First-principles data

tetragonal Y₂Rh₅AlB₂ [P4/mbm] by r2SCAN -> formation energy -0.92 eV atom⁻¹
monoclinic La₂TiO₅ [P2₁/c] by r²SCAN+U -> formation energy -3.70 eV atom⁻¹
TiTeF8 [Pbca] by r²SCAN+rVV10 -> formation energy -2.96 eV atom⁻¹
orthorhombic Ag₂MnSe₃S [Pmn2₁] by r²SCAN+rVV10 -> formation energy -0.35 eV atom⁻¹
monoclinic Ge₂B₂O₇ [C2] by r2SCAN -> formation energy -2.11 eV atom⁻¹
rhombohedral MgZnScAlSe₅ [R3m] by optB86b-vdW -> formation energy -1.08 eV atom⁻¹
tetragonal K₂Na₂Li₂Co₂O₅ [P4₂/mnm] by r²SCAN+U -> formation energy -1.42 eV atom⁻¹
monoclinic BaCu₂S₂ [P2₁/c] by r2SCAN -> formation energy -1.13 eV atom⁻¹
rhombohedral Ca₃SnO₄ [R3m] by r2SCAN -> formation energy -2.66 eV atom⁻¹
orthorhombic GaHF₄ [Imma] by r²SCAN+rVV10 -> formation energy -2.42 eV atom⁻¹
orthorhombic SrRh₂Se₄ [Pnma] by r²SCAN+rVV10 -> formation energy -1.00 eV atom⁻¹
triclinic PNTe [P1̄] by r²SCAN+rVV10 -> formation energy -0.11 eV atom⁻¹